Computed values

Q: What does HSE give for a Zn atom occupying an Al lattice site (next to 3 Ag and 9 Al) in trigonal Al2CuAg (P3m1) (substituted fraction x = 1/18)?
A: The density of states within about 0.4 eV of the Fermi level is 0.231 states/eV per atom.

Task: estimate the GGA-PBEsol result for a neutral Na-on-Hg antisite in NaBaHgBi (F-43m) (32-atom cell) (remark: doubtful).
Answer: net spin moment of the cell 0.924 μB and largest spin moment on one atom 0.117 μB